Calculated properties

HSE06 gives the Sc-Si pair (ScAl–SiAl) in 2H-AlN (charge 0, spin 1/2, about C1 symmetry, nucleus: Sc with 4 N at 2.05 to 2.13 Å, part of the defect and with the most spin) (remark: transition-metal guests' couplings missed their lab check; the orbital term is left out, and may be large) a weakest principal component of the scandium-45 hyperfine interaction of 26.4 MHz, an intermediate-magnitude principal value of the ⁴⁵Sc hyperfine tensor of 42.5 MHz, a ⁴⁵Sc A-tensor principal component of largest magnitude of 142 MHz and a ⁴⁵Sc hyperfine A_iso (core-polarization term) of -47.7 MHz.